Computed values

DFT (LDA) gives an Y(Zn) (q = 0) center in YSc2Zn (space group P4/mmm) (32-atom supercell) a density of states within about 0.4 eV of the Fermi level of 1.365 states/eV per atom.

r²SCAN+rVV10 predicts that a neutral Ga vacancy in VNi2Ga (space group P63/mmc) (32-atom cell) has a density of states within about 0.4 eV of the Fermi level of 0.765 states/eV per atom.

hybrid DFT (HSE06) predicts that a Pt(Rh) center (site 1 of 3) in La2Rh5B4 (space group Fmmm) (1-in-15 replacement) has a density of states within about 0.4 eV of the Fermi level of 0.274 states/eV per atom.

DFT-PBEsol gives a C(N) center (next to 6 Mo) in TiMo3N4 (space group P63/mmc) (C doping level: 4.17%) a density of states within about 0.4 eV of the Fermi level of 0.439 states/eV per atom.

hybrid DFT (HSE06) predicts that Br substituting for S (site 2 of 2) in Y4CSeS2 (space group P2/m) (1 in 8) has a density of states within about 0.4 eV of the Fermi level of 0.244 states/eV per atom.

DFT-PBEsol gives Ba4In2TeSe7 (space group P1) a density of states within about 0.4 eV of the Fermi level of 0.073 states/eV per atom.

hybrid DFT (HSE06) predicts that Pt3In2 (space group P63/mmc) (remark: doubtful) has a density of states within about 0.4 eV of the Fermi level of 0.156 states/eV per atom.

DFT-PBEsol gives a Ni(Ag) center (site 3 of 5) in Ag5In3 (space group P3m1) (1-in-20 replacement) a density of states within about 0.4 eV of the Fermi level of 0.385 states/eV per atom.

optB88-vdW predicts that W substituting for Ca in CaCd2 (space group P63/mmc) (1 in 12) has a density of states within about 0.4 eV of the Fermi level of 0.558 states/eV per atom.

DFT (r2SCAN) gives a Co(Ru) center in Ta2RuPt (space group I4/mmm) (1-in-8 replacement) a density of states within about 0.4 eV of the Fermi level of 0.697 states/eV per atom.

rev-vdW-DF2 predicts that a Pd(Rh) center in CaMg8Rh4 (space group I4/mmm) (Pd doping level: 25%) (remark: doubtful: the average over energy may be far from the value at the Fermi level itself, and can even change the other way) has a density of states within about 0.4 eV of the Fermi level of 0.478 states/eV per atom.

r²SCAN+SOC predicts that NbMo3As6 (space group Cm) has a density of states within about 0.4 eV of the Fermi level of 0.406 states/eV per atom.